Calculated properties

HSE06 + Boltzmann transport with a constant mean free path run on SrPtAs (space group P63/mmc), r2SCAN structure (remark: the same calculation in r2SCAN missed its lab check; so anisotropic that a polycrystal's value can lie far from the mean) finished: ordinary Hall coefficient for B ∥ a and ωcτ ≪ 1 at 295 K (RH < 0 for electrons) = 5.88 ×10⁻¹⁰ m³/C, weak-field ordinary Hall constant at 295 K for a c-axis field (positive if hole-like) = 5.11 ×10⁻¹⁰ m³/C, orientationally averaged weak-field ordinary Hall coefficient at 295 K = 5.62 ×10⁻¹⁰ m³/C